DFT results

WV3SeTe7 (R3m), neutral Se-on-Te antisite (site 7 of 7), 36-atom cell by r2SCAN+rVV10 => mean outward shift of the defect site's first shell of neighbours -0.091 Å, largest shift of a host atom 0.092 Å
MgZn2Cd3SeSTe4 (Cm) by r2SCAN meta-GGA => mean distance from Mg to its 4 nearest neighbours 2.673 Å, mean distance from Zn to its 4 nearest neighbours 2.571 Å
barium titanium nickel phosphide BaTiNiP₂ (I4̄m2), Zn replacing Ni (Zn_Ni), 1 of 5 replaced by r2SCAN meta-GGA => lattice constant a 3.948 Å, lattice constant c 13.13 Å, mean distance from the doped site to its 4 nearest neighbours 2.477 Å, change in volume per atom 1.301 %
Ca2Ag3Au5P4 (Pm) by HSE06 hybrid DFT => computed band gap 0.00 eV
Pt₂SSe₃ (P2₁/m), 2D sheet, 2-layer stack by r2SCAN+D3(BJ) => mean distance to the nearest neighbour 2.447 Å, height between the outermost atoms 8.110 Å, mean spacing of the layers 5.402 Å
half-Heusler HfRhAs (F-43m), neutral Rh vacancy, 24-atom cell by DFT (PBEsol) => computed widest gap near the Fermi level 0.426 eV, computed gap between filled and empty levels 0.000 eV
hafnium zirconium titanium nitride HfZr₂Ti₂N₅ (I4mm), neutral Ti-on-Zr antisite defect (Ti_Zr) (site 2 of 2), 50-site supercell by PBEsol+DMFT => largest lasting moment of a d shell in the paramagnet 0.166 μB, largest instantaneous moment of a d shell 1.461 μB
TiMoCN (P6₃mc), neutral Mo-on-Ti antisite defect (Mo_Ti), 32-site supercell by r2SCAN+D3(BJ)-ATM => density of states within about 0.4 eV of the Fermi level 0.457 states/eV per atom, spin polarisation near the Fermi level -9.97 %, net spin moment of the cell 6.185 μB, largest spin moment on one atom 0.502 μB
titanium cobalt nickel silicide TiCo₂NiSi₂ (Pmn2₁), (100) face, t_film = 3.6 Å by DFT-LDA => ionization potential 4.12 eV
calcium bismuth tin oxide CaBi₂SnO₆ (R3), N replacing O (N_O) (4-fold site), 1 of 18 replaced by r2SCAN meta-GGA => net spin moment of the cell 1 μB, largest spin moment on one atom 0.637 μB
cesium gold bromide Cs₅AuBr₄ (I4/mmm), (110) face, t_film = 14.4 Å by HSE12 => computed band gap 3.70 eV
yttrium nickel aluminum silicide Y₂NiAl₄Si₂ (I4/mmm), (001) face, t_film = 9.5 Å by r2SCAN meta-GGA => density of states within about 0.2 eV of the Fermi level 0.642 states/eV per atom
ScAuIn intermetallic (P6̄m2) by MGGAC => density of states within about 0.2 eV of the Fermi level 0.719 states/eV per atom, mean Fermi velocity 4.431 10⁵ m/s
Co₄Hf₂Si₃Ge (Amm2) by N12 => energy of formation -0.92 eV per atom
Bi₂Sb₂Se₃Te₃, S replacing Se (S_Se) (3-fold site) in a sheet, 1 of 6 replaced by HISS => computed widest gap near the Fermi level 0.995 eV, computed gap between filled and empty levels 0.995 eV
LaSn2Sb (P4/mmm), Cd substituting for Sb, 1 in 8 by mBEEF (remark: doubtful: it includes the strain energy of another functional's geometry) => substitution energy 0.24 eV
hafnium titanium telluride HfTi₂Te₆ (P3̄1m), 2D sheet, 1-layer by r2SCAN+D3(BJ) (remark: doubtful) => density of states within about 0.2 eV of the Fermi level 0.437 states/eV per atom
NiAu2Sb6 (P-31m), (11-20) surface, 13.6 Å film by optB88-vdW => computed band gap 0.00 eV
NbFeNiGa intermetallic (I4̄m2), (100) face, t_film = 7.7 Å by HSE06 hybrid DFT => work function 4.25 eV
InGa5P4As2 (Pm), neutral Ga vacancy (site 1 of 5), 24-atom cell by HSE06 hybrid DFT => computed widest gap near the Fermi level 1.371 eV, computed gap between filled and empty levels 0.000 eV
NaCu3ZrTeSeS2 (Cm) by DFT (PBEsol) => static permittivity 9.2
CsH6AsC2Se2 (C2/c), neutral As vacancy, 48-atom cell, from the pure elements by DFT (PBEsol) => defect formation energy 1.63 eV
MgSc₄Ag₂Zn intermetallic (R3̄m), In replacing Mg (In_Mg), 1 of 4 replaced by MS-PBEl (remark: doubtful: it includes the strain energy of another functional's geometry) => substitution energy -1.08 eV
strontium calcium lead telluride Sr₂CaPbTe₄ (P2/m), neutral Te monovacancy (V_Te) (next to 1 Ca, 2 Pb and 3 Sr), 32-atom supercell, elemental reference states by DFT (PBEsol) => defect formation energy 3.10 eV